heavily lead-doped 3C-SiC (F-43m, doping concentration 3.0×10²¹ cm⁻³, 6.25% C-site substitution), periodically repeated neutral dopants, lattice constants fixed at the undoped r2SCAN values, no SOC | TASK on r2SCAN geometries (remark: not checked against measurements; the doped cell is a semimetal; the valence band edge is ill-defined) | calculated average energy of the Pb p in-gap band measured from the valence-band maximum: 0.92 eV | calculated lowest energy of the Pb-derived p level in the gap, relative to the valence band maximum: 0.42 eV | calculated top of the Pb p level in the gap, above the valence band edge: 1.40 eV | electron filling of the lead p level in the bandgap: 100 % | Pb-atom weight of the Pb p gap level: 33 %